First-principles data

Task: estimate the r2SCAN+rVV10 result for a free-standing (100) film of 6 cation layers cut from polar orthorhombic (Pca21) HfO2 (polar axis c, 1×2 cell, bare, doped with 1 Ta for Hf and 1 N for O per 51 Å² cell, dopants in the outermost cation layer) (remark: not checked against measurements).
Answer: solution energy (taking up monoclinic TaON and giving off monoclinic HfO2) -0.180 eV per Ta and change on doping in the vacuum-level step (face near the dopants minus far face) -0.26 eV